Simulation summary

We ran r²SCAN on BiBO3 [R-3c, No. 167] and found that its formation energy is -1.97 eV/atom.
We ran HSE on PbFCl-type EuBrF [P4/nmm, No. 129] and found that its calculated least direct gap is 3.28 eV.
We ran LDA against the same structure on LiOH·H2O [P2, No. 3] (compare: structure) and found that its energy in LDA above the lower structure in its try's report is 103 meV per atom.
When La2CrO6 [C2/c, No. 15] is calculated with GGA-PBE, the density is 5.41 g/cm³, the energy above competing phases is -59 meV/atom and the cohesive energy is 6.31 eV/atom.
When Pb2MnTeO6 [R3] is calculated with r2SCAN+U, the formation energy is -1.50 eV/atom.
We ran r²SCAN on PmAu2Bi [Fm-3m, No. 225] and found that its volume is 23.7 Å³/atom.
We ran GGA-PBE on ZrTaP [P4/nmm, No. 129] and found that its density is 9.67 g/cm³, its energy above competing phases is 124 meV/atom, its cohesive energy is 6.86 eV/atom and its states at Fermi level is 0.58 per eV per atom.
When Ba2TeCl3 [I4/mmm] is calculated with GGA-PBE, the density is 3.95 g/cm³, the energy above competing phases is 43 meV/atom and the cohesive energy is 3.98 eV/atom.